First-principles data

| compound | symmetry | system | functional | remark | heat of formation [eV/atom] | expt. |
|---|---|---|---|---|---|---|
| ordered MnGa$_{0.5}$Al$_{0.5}$ | Pmmm | - | WC | doubtful: it includes the strain energy of another functional's geometry | -0.18 | - |
| Al$_3$PAs$_2$ | Imm2 | - | LAK | doubtful: it includes the strain energy of another functional's geometry | -0.64 | - |
| ordered W$_{0.5}$Mo$_{0.5}$Te$_2$ | Pmmn | - | r²SCAN+rVV10 | doubtful: it includes the strain energy of another functional's geometry | -0.18 | - |
| Hf$_4$Zr$_2$C$_3$N$_3$ | C2/m | - | DFT (r2SCAN) | doubtful: it includes the strain energy of another functional's geometry | -1.43 | - |
| NiCu$_3$ | R$\bar{3}$m | - | DFT-PBE | doubtful: it includes the strain energy of another functional's geometry | 0.06 | - |
| RbLiO | P6$_3$/mmc | - | DFT (LDA) | - | -1.57 | - |
| Ag$_2$GeS$_3$ | Cmc2$_1$ | - | DFT (r2SCAN) | - | -0.30 | formation enthalpy = -198 kJ/mol (298 K, EMF) |
| AgIn | C2/m | - | DFT (r2SCAN) | doubtful: it includes the strain energy of another functional's geometry | 0.02 | - |
| Rb$_2$Pb$_2$Sn$_2$O$_7$ | P$\bar{3}$ | - | MACE-MPA-0 (machine-learned potential) | - | -1.58 | - |
| LiCd$_5$Ag$_6$Sn$_4$ | Fmm2 | - | DFT-PBE | - | -0.02 | - |
| Hf2TaNbTe8 | C2/m | - | MS2 | doubtful: it includes the strain energy of another functional's geometry | -0.59 | - |
| Sn$_2$Pb$_2$P$_2$BrCl | P2/m | - | PET-OMAD-S (machine-learned potential) | - | -0.38 | - |
| Sr$_2$InSbN$_4$ | C2/m | - | MACE-MPA-0 (machine-learned potential) | - | -0.21 | - |
| SnAu$_2$Ag$_4$In$_5$ | Cm | - | DFT-PBE | doubtful: it includes the strain energy of another functional's geometry | -0.03 | - |
| TiSnSe$_4$ | C2/m | - | DFT (LDA) | doubtful: it includes the strain energy of another functional's geometry | -0.67 | - |
| YNi2Si2 | I4/mmm | - | DFT-PBE | doubtful: it includes the strain energy of another functional's geometry | -0.85 | - |
| Al$_2$Ti | Fm$\bar{3}$m | - | DFT-PBE | - | 0.24 | - |
| Sr$_2$Ni$_2$SiGe | Pmm2 | - | DFT-PBEsol | - | -0.44 | - |
| Ni$_8$As$_6$BiSb | Fmm2 | - | revTPSS | doubtful: it includes the strain energy of another functional's geometry | -0.23 | - |
| Bi$_2$Sb$_2$SeTe$_5$ | Cm | - | SevenNet-l3i5 (machine-learned potential) | doubtful: it includes the strain energy of another functional's geometry | -0.20 | - |
| Zn$_2$SnGeO$_6$ | R3 | - | DFT-PBE | - | -1.52 | - |
| HfTiNb$_2$Ge$_8$ | C222 | - | DFT-PBEsol | - | -0.46 | - |
| 4H-SiC | P63mc | - | DFT (LDA) | doubtful: it includes the strain energy of another functional's geometry | -0.27 | formation enthalpy = -66.6 kJ/mol (4H) |
| Y$_2$Sc$_3$In$_3$N$_8$ | Cmm2 | - | DFT (LDA) | doubtful: it includes the strain energy of another functional's geometry | -1.38 | - |
| BAs | P63/mmc | - | PET-OMat-S (machine-learned potential) | doubtful: it includes the strain energy of another functional's geometry | 0.40 | - |
| HfZr3C2N2 | Cmmm | - | DFT (r2SCAN) | doubtful: it includes the strain energy of another functional's geometry | -1.60 | - |
| AgCu$_2$AuSn$_2$ | I4mm | - | DFT-PBE | - | -0.03 | - |
| Cd$_3$ZnTe$_3$Se | R3m | - | DFT-PBE | - | -0.49 | - |
| In$_3$Ga$_2$AsSb$_4$ | Cm | - | DFT-PBE | - | -0.14 | - |
| Ti$_3$CN$_2$ | P2$_1$/m | - | SCAN | - | -1.69 | - |
| BiSbS$_2$I$_2$ | Pmn2$_1$ | two-dimensional structure, 1 ML | PBE+D4 | doubtful: it includes the strain energy of another functional's geometry | -0.51 | - |
| CuAlHf$_2$O$_6$ | R3 | - | MACE-MPA-0 (machine-learned potential) | - | -2.91 | - |